At the scalar-relativistic MP2 level, the Kr + Mo system (two neutral atoms in free space) (lowest state found, E(AB) − E(A) − E(B)) (remark: not checked against measurements; less sure, as one determinant describes the pair poorly) shows a pair potential V(r) at r = 2 Å of 4.432 eV.
According to scalar-relativistic r2SCAN, the K + Kr system (two neutral atoms in free space) (lowest state found, E(AB) − E(A) − E(B)) (remark: not checked against measurements) has a pair potential V(r) at r = 3.25 Å of 0.098 eV and a pair potential V(r) at r = 3.5 Å of 0.052 eV.
At the scalar-relativistic LDA level, the F + I system (two neutral atoms in free space) (lowest state found, E(AB) − E(A) − E(B)) (remark: not checked against measurements) shows a pair potential V(r) at r = 1.1 Å of 41.17 eV, a pair potential V(r) at r = 1.2 Å of 22.25 eV, a pair potential V(r) at r = 1.3 Å of 10.83 eV, a pair potential V(r) at r = 1.4 Å of 3.996 eV, a pair potential V(r) at r = 1.5 Å of -0.027 eV and a pair potential V(r) at r = 1.6 Å of -2.323 eV.
At the scalar-relativistic CCSD(T) level, an isolated pair of neutral Zr and Ru atoms (lowest electronic state found, relative to the separate atoms) (remark: not checked against measurements; less sure, as one determinant describes the pair poorly) shows a pair potential V(r) at r = 0.45 Å of 3558.2 eV, a pair potential V(r) at r = 0.8 Å of 516.2 eV, a pair potential V(r) at r = 1.2 Å of 60.47 eV, a pair potential V(r) at r = 1.3 Å of 33.33 eV, a pair potential V(r) at r = 1.4 Å of 16.58 eV and a pair potential V(r) at r = 1.5 Å of 6.356 eV.
At the scalar-relativistic PBE0 level, the I + Bi system (two neutral atoms in free space) (lowest state found, E(AB) − E(A) − E(B)) (remark: not checked against measurements) shows a pair potential V(r) at r = 0.9 Å of 615.6 eV, a pair potential V(r) at r = 1 Å of 392.8 eV and a pair potential V(r) at r = 1.1 Å of 254.5 eV.
At the scalar-relativistic r2SCAN level, the Ca + As system (two neutral atoms in free space) (lowest state found, E(AB) − E(A) − E(B)) (remark: not checked against measurements) shows a pair potential V(r) at r = 0.2 Å of 12005.2 eV, a pair potential V(r) at r = 0.25 Å of 7316.5 eV, a pair potential V(r) at r = 0.3 Å of 4746.1 eV, a pair potential V(r) at r = 0.35 Å of 3258.3 eV, a pair potential V(r) at r = 0.4 Å of 2340.8 eV and a pair potential V(r) at r = 0.45 Å of 1691.3 eV.
At the scalar-relativistic PBE0 level, the F + Ca system (two neutral atoms in free space) (lowest state found, E(AB) − E(A) − E(B)) (remark: not checked against measurements) shows a pair potential V(r) at r = 0.4 Å of 841.9 eV, a pair potential V(r) at r = 0.45 Å of 631.5 eV, a pair potential V(r) at r = 0.5 Å of 471.0 eV, a pair potential V(r) at r = 0.6 Å of 257.8 eV, a pair potential V(r) at r = 0.7 Å of 143.4 eV and a pair potential V(r) at r = 0.8 Å of 82.63 eV.
At the scalar-relativistic Hartree-Fock level, the Li + Te system (two neutral atoms in free space) (lowest state found, E(AB) − E(A) − E(B)) (remark: not checked against measurements) shows a pair potential V(r) at r = 0.1 Å of 10381.5 eV, a pair potential V(r) at r = 0.125 Å of 7173.2 eV, a pair potential V(r) at r = 0.15 Å of 5243.5 eV, a pair potential V(r) at r = 0.2 Å of 3126.6 eV, a pair potential V(r) at r = 0.25 Å of 1996.9 eV and a pair potential V(r) at r = 0.3 Å of 1325.5 eV.